HSE06+D3 gives monoclinic SrSnS₂ (P2₁/m, monoclinic) a calculated lowest direct bandgap of 1.89 eV, a calculated Eg (with SOC) of 1.83 eV, a density of 4.43 g cm⁻³ and an energy above the convex hull of competing phases of 65 meV atom⁻¹.
r2SCAN+rVV10 gives orthorhombic Cs₂TlVSe₄ (Fddd, orthorhombic) a ΔHf of -1.06 eV atom⁻¹.
r2SCAN+rVV10 predicts that a (110) slab of monoclinic SbO(PO₄) (C2/c, monoclinic) has an E_surf of 1.18 J/m².
r2SCAN+U gives the (100) surface of Hg2Ni3O8 (C2/m) (on: cation) an energy change upon H₂O adsorption on a metal or metalloid ion of -0.89 eV, an energy change upon NH₃ adsorption on a metal or metalloid ion of -1.26 eV and a relative energy of adsorption ΔEad(H₂O) − ΔEad(NH₃) at a surface metal or metalloid ion of 0.37 eV.